Simulation summary

Calculations on Nb1 O4 Sn1 in No. 8 with r²SCAN yield an electron band mass of 2.00 mₑ.

Calculations on Ti3AsSe3 in P63/m with r²SCAN yield an atomic volume of 22.0 A^3/atom.

With r²SCAN, we obtain for B2 KF a Bader partial charge averaged over K sites of 0.87 e and a Bader partial charge averaged over F sites of -0.87 e.

Calculations on Ga1 Pd2 Sb1 Ti2 in No. 122 with r²SCAN yield an electron band mass of 1.20 mₑ.

With r²SCAN, we obtain for K2CmF7 in No. 15 an E_hull of 53 meV atom⁻¹, an E_coh of 4.15 eV/atom, a crystallographic density D_x of 5.14 g/cm3, a net magnetic moment of 5 μB per formula unit and a formation energy with SOC of -3.038 eV/atom.

Calculations on PdAg5Au4 in P4/mmm with r²SCAN yield a free-carrier plasma frequency of 7.66 eV, a root-mean-square Fermi velocity of 11.8 ×10⁵ m/s, a figure of merit ρ_0λ of 10.5 ×10⁻¹⁶ Ω m², a minimum plasma frequency of 7.15 eV, a largest principal value of ω_p of 7.90 eV and a ρλ product along the best axis of 9.38 ×10⁻¹⁶ Ω m².

With r²SCAN, we obtain for I1 O3 Rb1 in No. 160 a linear pressure coefficient of E_g of -142 meV/GPa, a calculated volumetric deformation potential of the energy gap of 3.69 eV, a calculated dE_g^dir/d ln V of 3.69 eV and an incompressibility K of 26.1 GPa.

With r²SCAN, we obtain for Al1 Ir1 Pt1 Zn1 in No. 99 an aluminum 3p occupation number per atom of 2.3 and a centroid of the occupied Al 3p PDOS (E_F = 0) of -5.27 eV.

With r²SCAN+rVV10, we obtain for Br8 Cs3 In3 Pb1 in No. 166 a cesium 5p occupation number per atom of 6.0, a Cs 5p-band center vs. VBM (occupied states) of -7.78 eV, a lead 6s occupation number per atom of 2.0, a Pb 6s-band center vs. VBM (occupied states) of -6.90 eV, a lead 6p occupation number per atom of 1.4 and an indium 5s occupation number per atom of 2.0.

Calculations on C11H10AgN3O3 in No. 13 with r²SCAN+rVV10 yield a [10−1] hole mass of 7.7 mₑ, a hole mass along the b-axis of 9.1 mₑ and a hole effective mass m_h* at 22° from the (100) normal of 40 mₑ.

Calculations on C2H7K2NO13V2 in No. 2 with r²SCAN+U+rVV10 yield a [1−10]-direction electron mass of 24 mₑ.

With r²SCAN, we obtain for Hf2 Sc3 Zr3 in No. 71 a scandium 3d occupation number per atom of 1.8, a centroid of the occupied Sc 3d PDOS (E_F = 0) of -1.16 eV, a hafnium 5d occupation number per atom of 3.1, a centroid of the occupied Hf 5d PDOS (E_F = 0) of -1.38 eV, a zirconium 4d occupation number per atom of 3.3 and a centroid of the occupied Zr 4d PDOS (E_F = 0) of -1.18 eV.

Calculations on Ca2Ni3RuSi4 in P-4m2 with r²SCAN yield a ΔE_f of -0.68 eV/atom.

Calculations on YNi2Si2 in P4/nmm with r²SCAN yield a worst-axis ρ_0λ of 17.0 ×10⁻¹⁶ Ω m².

With r²SCAN, we obtain for ZnGeO3 in Pnma a linear pressure coefficient of E_g of 48.2 meV/GPa, a calculated volumetric deformation potential of the energy gap of -11.2 eV, a calculated dE_g^dir/d ln V of -11.2 eV and an incompressibility K of 232 GPa.

With r²SCAN, we obtain for Co2 Ni1 Sc3 in No. 123 a logarithmic volume derivative of the magnetic moment of 2.00 and an incompressibility K of 106 GPa.

Calculations on Au1 Ca1 Sr1 in No. 107 with r²SCAN yield an interband ε_2 averaged over 800–2500 nm of 18.

With r²SCAN+U, we obtain for BaCo(SeO3)2 in Pnma a hole mass along the b-axis of 10 mₑ, a m_h* (∥ c) of 20 mₑ and an effective hole mass parallel to a of 24 mₑ.

Calculations on Ca1 Mg4 Sn2 in No. 136 with r²SCAN yield an unscreened free-carrier plasma energy ħω_p of 2.86 eV, a minimum unscreened plasma energy over polarizations of 2.57 eV, a lowest plasmon excitation energy of 12.00 eV, a solar absorptance of an opaque sample of 42 %, a visible transmittance T_vis at a film thickness of 10 nm of 16 % and a width of the hyperbolic region of 0.00 eV.

Calculations on Os1 Sb1 Te1 in No. 14 with r²SCAN yield a tellurium 5s occupation number per atom of 1.7, a Te 5s-band center vs. VBM (occupied states) of -12.08 eV, a tellurium 5p occupation number per atom of 4.0 and a Te 5p-band center vs. VBM (occupied states) of -4.00 eV.

With r²SCAN, we obtain for Ag1 O3 Sb1 in No. 12 a Bader partial charge averaged over Ag sites of 0.69 e, a Bader partial charge averaged over Sb sites of 3.02 e and a Bader partial charge averaged over O sites of -1.24 e.

Calculations on Cl8 Nb1 Sn2 in No. 12 with r²SCAN+rVV10 yield a hole mass along the b-axis of 1.1 mₑ and a hole mass 27° off [101] of 1.6 mₑ.

Calculations on BaCuBi3 in Pmn21 with r²SCAN+rVV10 yield a CIE L* of 79, an a* of 2, a b* (CIELAB color) of 4 and a C* of 5.

Calculations on Cs4NpS4 in I-42m with r²SCAN+rVV10 yield a minimum neptunium–sulfur bond distance d_min of 2.55 Å and a minimum cesium–sulfur bond distance d_min of 3.49 Å.

With r²SCAN, we obtain for KLuCr2O8 in P-3m1 a calculated energy band gap of 2.89 eV.

With r²SCAN+rVV10, we obtain for La5GaTe4 in I4/m a CIE L* of 60, an a* of 4, a b* (CIELAB color) of 11 and a C* of 12.

Calculations on Cs1 F5 Rb1 Zn1 in No. 47 with r²SCAN yield an atomic volume of 19.7 A^3/atom.

With r²SCAN, we obtain for Ca2 Ge3 Rh4 Sn1 in No. 115 a Bader partial charge averaged over Ca sites of 1.44 e, a Bader partial charge averaged over Rh sites of -0.85 e, a Bader partial charge averaged over Sn sites of 0.45 e and a Bader partial charge averaged over Ge sites of 0.03 e.

Calculations on K2Na2Gd4Nb2O13 in C2/c with HSE06 yield a calculated E_g (direct) of 5.49 eV.

With r²SCAN+rVV10, we obtain for Ba1 Sb2 Th1 in No. 166 an E_hull of 0.0 meV atom⁻¹, an E_coh of 4.81 eV/atom, a crystallographic density D_x of 6.79 g/cm3 and a formation energy with SOC of -1.270 eV/atom.

Calculations on Cl8 Mn3 Na2 in No. 166 with r²SCAN+U yield an average on-site plus induced spin moment μ_s per Mn of 5 μB.

Calculations on Rh4 Ta1 Ti5 in No. 123 with r²SCAN yield an interband contribution to ε_2 at 3 eV of 19 and an interband contribution to ε_2 at 5 eV of 11.